Simulation summary

subsurface interstitial N under the Al-terminated NiAl(100) surface, 1.5 N atoms/nm², most stable site 2.15 to 4.3 Å deep by BEEF-vdW on rescaled rev-vdW-DF2 geometries (remark: the same calculation in rev-vdW-DF2 missed its lab check on pure metals) → E − E(N on surface) 2.80 eV